Q: What does r2SCAN+rVV10 give for CuNiFeKrS4 (P21/m)?
A: The mass per unit volume is 3.53 g/cm³, the formation energy with respect to competing phases is 364 meV/atom, the cohesion energy is 3.37 eV/atom and the electronic DOS g(EF) is 0.42 per eV per atom.

Q: What does r2SCAN give for PtCaOF₂ (No. 47)?
A: The mass per unit volume is 7.14 g/cm³, the formation energy with respect to competing phases is 95 meV/atom, the cohesion energy is 5.13 eV/atom and the electronic DOS g(EF) is 0.11 per eV per atom.

Q: What does r2SCAN give for Cs4RbAu5 (Cmcm)?
A: The mass per unit volume is 6.77 g/cm³, the formation energy with respect to competing phases is 1 meV/atom and the cohesion energy is 2.41 eV/atom.

Task: estimate the r2SCAN result for BaZn4O5 (Pmn21).
Answer: mass per unit volume 6.04 g/cm³, formation energy with respect to competing phases 29 meV/atom and cohesion energy 4.07 eV/atom

Q: What does r2SCAN+rVV10 give for CuHgPCl (C2/m)?
A: The mass per unit volume is 5.02 g/cm³ and the cohesion energy is 2.60 eV/atom.

Q: What does r2SCAN+rVV10 give for SnFeNiMgSe₄ (No. 63)?
A: The mass per unit volume is 5.51 g/cm³, the formation energy with respect to competing phases is 87 meV/atom, the cohesion energy is 3.83 eV/atom and the electronic DOS g(EF) is 0.40 per eV per atom.

Q: What does r2SCAN give for RhCoGe (No. 62)?
A: The mass per unit volume is 10.00 g/cm³, the formation energy with respect to competing phases is 130 meV/atom, the cohesion energy is 4.91 eV/atom and the electronic DOS g(EF) is 0.67 per eV per atom.

Q: What does r2SCAN give for La6Gd2O11 (Pm)?
A: The mass per unit volume is 6.77 g/cm³, the formation energy with respect to competing phases is 39 meV/atom and the cohesion energy is 6.83 eV/atom.

Task: estimate the r2SCAN+rVV10 result for CoSi₂Bi (No. 129).
Answer: mass per unit volume 7.54 g/cm³, formation energy with respect to competing phases 364 meV/atom, cohesion energy 4.24 eV/atom and electronic DOS g(EF) 0.54 per eV per atom

Q: What does r2SCAN give for NiFeB (No. 69)?
A: The mass per unit volume is 7.83 g/cm³, the formation energy with respect to competing phases is 55 meV/atom, the cohesion energy is 5.38 eV/atom and the electronic DOS g(EF) is 0.56 per eV per atom.

Task: estimate the r2SCAN result for V2Sn (I4/mmm).
Answer: mass per unit volume 7.03 g/cm³, cohesion energy 4.22 eV/atom and electronic DOS g(EF) 0.349 per eV per atom

Task: estimate the r2SCAN result for AgCu₂Ir (No. 147).
Answer: mass per unit volume 12.54 g/cm³, formation energy with respect to competing phases 82 meV/atom, cohesion energy 4.36 eV/atom and electronic DOS g(EF) 0.49 per eV per atom